First-principles data

NiAs-type chromium monoantimonide, (10-10) surface, thickness t = 6.8 Å by DFT (LDA) → DOS within ~0.2 eV of E_F 0.545 states/eV per atom, spin polarisation in the vicinity of the Fermi level 54.84 %, maximum atom-resolved spin moment 3.356 μ_B
Cr3S4-type FeTi2S4, (001) surface, thickness t = 5.3 Å by DFT-PBEsol → DOS within ~0.2 eV of E_F 0.918 states/eV per atom, spin polarisation in the vicinity of the Fermi level -41.90 %, maximum atom-resolved spin moment 2.741 μ_B